{"formula": "magnesium-doped zinc blende ZnO, 41.7 at.% on the cation sublattice", "case": "fully relaxed, single Zn28Mg20O48 SQS", "xc": "LDA", "remark": "not checked against measurements", "a-axis length [Å]": 4.499}
{"formula": "H_i in the interfacial region of HfO2 on Si(001)", "case": "0.3 Å into the Si from interface 1, the upper (001) face of Si against HfO2, bonded to 1 O at charge +1, bonded to 2 Hf at charge -1", "xc": "TASK", "remark": "one site in one model; one charge is only metastable; a lower state of another sort isn't counted; its depth differs with its charge; the same calculation in HSE06 missed its lab check", "E_t − E_v (+1/0), Si [eV]": 2.82, "E_t − E_v (0/-1), Si [eV]": -0.49}
{"formula": "dissociative electron ionisation of isolated MoO2Cl(OH) (products: MoO2Cl, OH⁺, 2 e⁻)", "xc": "CCSD(T)//ωB97X-D3(BJ)", "remark": "not checked against measurements; some of this molecule's thresholds have a large triples correction", "0 K thermochemical threshold energy [eV]": 17.51}
{"formula": "aminated monoclinic HfO2(001), with 3.8 bridging NH2 and 3.8 bridging OH per nm²", "case": "O atom (in C2H3O2; bonded to C; accepting an H bond from N) of reacted acetic acid (split into C2H3O2 (on Hf) and H (on N)), coverage 0.95 per nm²", "xc": "HSE06 ΔSCF on r2SCAN+rVV10 geometries", "remark": "its lab check passed, but had no case like this; the surface is metastable, as it has a lower form; other products may be lower", "BE(O 1s) relative to E_vac of the surface prior to adsorption (single-line experimental calibration) [eV]": 536.19, "O 1s BE shift from the substrate signal [eV]": 1.49}
{"formula": "reaction Mo(CH2CHCH2)Cp(CO)* → Mo(CH2CHCH2)(CO)* + (Cp)* on Mo(321)", "xc": "rev-vdW-DF2", "remark": "this method puts whole depositions too far uphill", "ΔE_rxn (species adsorbed separately) [eV]": -0.75}
{"formula": "gaseous Ni(CO)3(PMe3)", "case": "name: tricarbonyl(trimethylphosphine)nickel", "xc": "ωB97M-V//ωB97X-D3(BJ)", "remark": "not checked against measurements; the double hybrid and the other functionals disagree", "vertical ionization energy [eV]": 7.35, "AIE [eV]": 6.81}
{"formula": "aq. reaction producing Ge(OH)3(SiH3) + SiH4 from H2O + Ge(OH)2(SiH3)2", "case": "undissociated species, c = 1 mol/L, pure H2O as implicit solvent only", "xc": "r2SCAN-D4/SMD//B3LYP-D4", "remark": "checked against only a few measurements", "G(products) − G(reactants) at 25 °C [kJ/mol]": -40.2}
{"formula": "LaSi2 (lanthanum silicide)", "sg": "#141", "case": "native silicon interstitial", "xc": "PBEsol + transition-state theory with r2SCAN vibrations", "remark": "the same calculation in r2SCAN missed its lab check on diffusion in compounds; a lower path may exist", "log10 D_defect (cm²/s) at 300 °C, in-plane (⊥ c)": -7.5}
{"formula": "the reaction CH2OH* → HCHO* + H* on Si-terminated Mo5Si3(110)", "xc": "optB88-vdW//rev-vdW-DF2", "remark": "the same calculation in rev-vdW-DF2 missed its lab check", "intrinsic activation energy of the surface step, from the adsorbed reactant [eV]": 0.82}
{"formula": "OH-terminated amorphous Al2O3 (7.2 OH nm⁻²)", "case": "tetrakis(dimethylamido)hafnium adsorbed on a full inhibitor layer of acetic acid (bound by AcOH + OH* → C2H3O2* + H2O; 5.4 per nm²), 1.11 nm² of surface per supercell", "xc": "rev-vdW-DF2//r2SCAN+rVV10", "remark": "not checked against measurements; one patch of a glass that a learned potential made; the reference layer relaxed to a lower form; the slab has a lower form", "energy of molecular adsorption, with negative values meaning bound [eV]": -0.82}
{"formula": "Cp adsorbed on Al-terminated γ-TiAl(110)", "xc": "optB88-vdW//rev-vdW-DF2", "remark": "the same calculation in rev-vdW-DF2 missed its lab check", "reaction energy of formation from gaseous CH4 and gaseous H2 [eV]": 5.24}
{"formula": "gaseous IrOF3⁻", "case": "quartet, anion of: trifluorooxoiridium", "xc": "r2SCAN-D4//ωB97X-D3(BJ)", "remark": "a ground state's spin is unsure", "ΔE_elec (doublet − quartet) [eV]": 0.06}